Calculated properties

At the r²SCAN+rVV10 level, SnGeTe3 [P-31m] shows an intensity reflection coefficient at 450 nm of 40 %, an intensity reflection coefficient at 550 nm of 36 %, an intensity reflection coefficient at 633 nm of 39 % and an intensity reflection coefficient at 650 nm of 38 %.

At the DFT-HSE06 level, Co5Ba5O14 [C2] shows a computed lowest direct bandgap of 2.53 eV.

According to DFT-r2SCAN, SnIn9Mg2 [P4/mmm] (remark: metallic, and in good metals electrons carry most of the heat) has a bulk-to-shear modulus ratio of 5.57, a speed of sound (longitudinal) of 2.90 km s⁻¹, a shear-wave speed cs of 1.10 km s⁻¹, a mean sound speed of 1.25 km s⁻¹, a θD of 127 K and a minimum lattice thermal conductivity κ_min of 0.33 W/(m·K).

At the r²SCAN+rVV10 level, Rb8Sb2S [Immm] shows a NN Rb–S separation of 3.28 angstrom, a closest Rb–Rb contact distance of 3.59 angstrom and a NN Rb–Sb separation of 3.73 angstrom.

At the DFT-HSE06 level, PuAc3Rb3O8 [R-3m] shows a computed energy band gap of 3.0 eV.

According to DFT-r2SCAN, Zn4RuNi5 [P4/mmm] has an average partial charge on nickel by Bader partitioning of -0.18 e, an average partial charge on ruthenium by Bader partitioning of -0.02 e and an average partial charge on zinc by Bader partitioning of 0.22 e.

At the r²SCAN+U level, NiTiO3 (nickel titanate) [P1] shows an effective density of states at the valence band edge at 300 K of 3.8e+20 per cm³, a VB1–VB2 splitting in the spin channel of the VBM of 0.19 eV and an energy separation between the spin-up and spin-down valence-band maxima of 0.04 eV.

According to DFT-r2SCAN, Sn7In2Ba2 [C2/m] has a formation enthalpy of -0.3 eV per atom.

At the DFT-r2SCAN level, Y2ZrRh3 [P-3m1] shows a formation enthalpy of -0.8 eV per atom.

At the DFT-r2SCAN level, Bi6ZnO8(SO4)2 [C2] shows a stiffness coefficient c11 of 75.5 GPa, a stiffness coefficient c12 of 25.3 GPa, a stiffness coefficient c13 of 44.6 GPa, a stiffness coefficient c22 of 96.5 GPa, a stiffness coefficient c23 of 28.1 GPa and a stiffness coefficient c33 of 117 GPa.

According to GW (G0W0 from r²SCAN), AlSr3O4F [I4/mcm] has a computed energy band gap of 7.0 eV.

According to DFT-r2SCAN, GaAuMg4 [P4/mmm] has a G of 18.6 GPa, an E-modulus of 49.8 GPa, a Poisson ratio of 0.34, a ρ_calc of 4.57 g/cm^3, a B of 52.1 GPa and a universal anisotropy index (5G_V/GR + KV/KR − 6) of 0.20.

According to DFT-r2SCAN, ZrCeCa2P4 [P2/m] has a splitting of the top two valence bands of 0.00 eV.

At the DFT-HSE06 level, Bi2CdCaBa [Cmc2_1] shows a computed lowest direct bandgap of 0.53 eV and a computed band-gap energy (incl. SOC) of 0.00 eV.

According to DFT-r2SCAN, IrRu3Y2Ge4 [P-4m2] has a G of 73.9 GPa, an E-modulus of 191 GPa, a Poisson ratio of 0.29, a ρ_calc of 9.09 g/cm^3, a B of 151 GPa and a universal anisotropy index (5G_V/GR + KV/KR − 6) of 0.13.

At the r²SCAN+U level, FeSnSbO6 [P-31c] shows a per-atom electron population of the occupied Fe(3d) states of 5.6, an occupied Fe 3d band centre relative to the VBM of -5.97 eV, a per-atom electron population of the occupied Sn(5s) states of 0.6, an occupied Sn 5s band centre relative to the VBM of -6.40 eV, a per-atom electron population of the occupied Sn(5p) states of 0.9 and an occupied Sn 5p band centre relative to the VBM of -3.85 eV.

According to DFT-r2SCAN, CuCa3Ba [Pm-3m] has an ε2 at 0.5 eV excluding the intraband (Drude) term of 28, an ε2 at 0.75 eV excluding the intraband (Drude) term of 40, an ε2 at 1 eV excluding the intraband (Drude) term of 32, an ε2 at 1.25 eV excluding the intraband (Drude) term of 20, an ε2 at 1.5 eV excluding the intraband (Drude) term of 12 and an ε2 at 2 eV excluding the intraband (Drude) term of 6.3.

According to DFT-r2SCAN, SnInIrSr [R3m] has an intensity reflection coefficient at 450 nm of 39 %, an intensity reflection coefficient at 550 nm of 54 %, an intensity reflection coefficient at 633 nm of 54 % and an intensity reflection coefficient at 650 nm of 54 %.

According to DFT-HSE06, LaAgSe2 [P212121] has a computed lowest direct bandgap of 2.38 eV and a computed band-gap energy (incl. SOC) of 2.37 eV.

According to DFT-r2SCAN, PtMgSr2O6 [R-3] has a g(EF) of 0.33 per eV per atom.

According to r²SCAN+rVV10, PdCs4P2S8 [P-1] has a stiffness coefficient c44 of 8.8 GPa, a stiffness coefficient c55 of 7.8 GPa, a stiffness coefficient c66 of 6.9 GPa, a stiffness coefficient c14 of -1.8 GPa, a stiffness coefficient c15 of 0.3 GPa and a stiffness coefficient c16 of -3.7 GPa.

According to r²SCAN+U shifted to the HSE06 gap, Mo3Sr4LiO12 [Im-3m] has an α_dir(589 nm) of 0.00 per μm and a photovoltaic efficiency limit of a 0.5 μm film from direct optical transitions of 8.6 %.

According to DFT-HSE06, Na4PbCl6 [Cmcm] has a computed lowest direct bandgap of 5.38 eV, a computed band-gap energy (incl. SOC) of 4.37 eV and a computed spin-orbit-corrected direct band-gap energy of 4.50 eV.

According to DFT-r2SCAN, Ga2In5 [P4/mbm] has a plasma frequency ωp of 7.55 eV, a root-mean-square Fermi velocity of 11.0 ×10⁵ m/s, a product of resistivity and mean free path of 10.0 ×10⁻¹⁶ Ω m², a lowest Drude plasma frequency of 7.38 eV, a max. plasma freq. of 7.64 eV and a best-axis ρλ of 9.98 ×10⁻¹⁶ Ω m².

At the DFT-HSE06 level, VS3 [P2_1/m] shows a computed energy band gap of 1.5 eV.

According to DFT-r2SCAN, AuYSi2 [P2_1/m] has an Y 4d PDOS at EF (states/eV/Y atom) of 0.26, an Au 5d PDOS at EF (states/eV/Au atom) of 0.034 and a Si 3p PDOS at EF (states/eV/Si atom) of 0.091.

According to r²SCAN+U, NaMnAsO7C [P2_1] has a magnetic moment per atom of 0.0 μB/atom.

According to DFT-r2SCAN, Zn4Au3AgY2 [P-4m2] has an average partial charge on yttrium by Bader partitioning of 1.81 e, an average partial charge on silver by Bader partitioning of -0.31 e, an average partial charge on gold by Bader partitioning of -1.28 e and an average partial charge on zinc by Bader partitioning of 0.13 e.

According to r²SCAN+U, RbCu2(SO4)2(OH)·H2O [Cm] has a formation enthalpy of -1.4 eV per atom.

According to DFT-HSE06, AuIrF6 [P-1] has a computed lowest direct bandgap of 1.64 eV.

According to DFT-r2SCAN, the 99Ru Mössbauer spectrum of RhRu2Zr4 [R-3m] has a ruthenium isomer shift referenced to metallic ruthenium of 0.27 mm/s, a quadrupole coupling eQV_zz at the Ru site of -0.04 mm/s, a principal EFG component Vzz at the Ru site of -0.58 ×10²¹ V/m² and an electric field gradient asymmetry η at the ruthenium nucleus of 0.00.

At the DFT-r2SCAN level, MoU2K2O10 [P2_1/c] shows an average electron effective mass of 27.00 m₀.